Simulation summary

Crystal; Space group; Case; Theory; Remark; Result
Zr3GeO8 (001); I-42m, #121; terminated by 2 O over ZrGe, from the bulk band edges; DFT (r2SCAN); -; valence band maximum below the vacuum level 7.88 eV
SrLaAgSe2S; Cmcm, #63; Zr_La defect; r²SCAN+rVV10 with HSE06 band edges; further charges may be stable; emission bandwidth at room temperature for hole capture by a center of charge 0 0.34 eV
InAlN2; I-42d; N on In's site, in equilibrium with the phases into which the crystal would decompose; r²SCAN with HSE06 band edges; -; "formation energy E_f of the defect with charge +2 for a Fermi level at the top of the valence band 4.93 eV; formation energy E_f of the defect with charge +1 for a Fermi level at the top of the valence band 5.72 eV; formation energy E_f of the defect with charge 0 for a Fermi level at the top of the valence band 7.26 eV; formation energy E_f of the defect with charge -1 for a Fermi level at the top of the valence band 9.50 eV; formation energy E_f of the defect with charge -2 for a Fermi level at the top of the valence band 13.00 eV"
zincblende indium phosphide; -; O_P–Mg_In center; hybrid DFT (HSE06); -; complex binding energy (positive if bound) for (Mg_In-O_P)^0 from Mg_In^- + O_P^+ 0.91 eV
monoclinic strontium metaniobate (10-1); -; terminated by O (out of Nb2O) over O, O, O, 2 Nb (out of Nb2O) and O; DFT (r2SCAN); -; calculated forbidden gap width at the crystal surface 3.17 eV
Ba4Mg(CN2)4F2; P21/c; F migration by the vacancy mechanism, charge: -1, path: the easiest; HSE06 on a learned potential's paths; -; diffusion barrier 1.77 eV
ScB2C2 (100); Pbam, #55; terminated by C over C, ScB and B; DFT (r2SCAN); -; azimuthally averaged tensile surface stress 3.1 N/m
Au2Ga2Sn; P63/mmc; (0001) surface, ending in Ga over Au; DFT (r2SCAN); -; out-of-plane displacement of outer gallium atoms (positive away from the slab centre) -0.17 Å
AgZn2GaSe4; I-42m, #121; Zn_Ga defect, in the growth regime where the defect forms most readily; r²SCAN with HSE06 band edges; further charges may be stable; "formation energy E_f of the defect with charge +1 for a Fermi level at the top of the valence band 1.21 eV; formation energy E_f of the defect with charge 0 for a Fermi level at the top of the valence band 0.96 eV; formation energy E_f of the defect with charge -1 for a Fermi level at the top of the valence band 1.15 eV"
cubic Zr2C; Fd-3m; (110) surface, ending in half a plane of C over Zr; DFT (r2SCAN); -; out-of-plane displacement of outer carbon atoms (positive away from the slab centre) -0.18 Å
VO; Pmmn; (121) surface, ending in VO over VO; r²SCAN+U; -; "energy of the lowest unoccupied surface state below the CBM 1.66 eV; azimuthally averaged tensile surface stress 1.9 N/m"
zinc tetrafluoroborate (110); C2/c, #15; terminated by F over B, from the bulk band edges; r²SCAN+rVV10; -; valence band maximum below the vacuum level 10.77 eV